Simulation summary

- lithium sodium silver iodide LiNa2AgI4 in No. 121: MS-B86bl (remark: doubtful: it includes the strain energy of another functional's geometry) LiAg3I4–LiNa3I4 mixing energy (I-42m endmembers as reference) 7.162 meV per atom
- Si3GeN4 in Pm: r2SCAN+D3(BJ) orientationally averaged effective hole mass (harmonic average) 0.429 mₑ, highest zone-center phonon frequency of the computed cell 996.8 cm-1, SiN–GeN mixing energy (Pnnm endmembers as reference) 3.847 meV per atom